Simulation summary

GaAl₂PAs₂ (P3m1), (112̄0) surface, film thickness 7.9 Å by DFT-PBEsol => surface formation energy 0.8 J m-2
cubic boron phosphide, (110) surface, film thickness 16.0 Å by DFT-PBEsol => surface formation energy 2.2 J m-2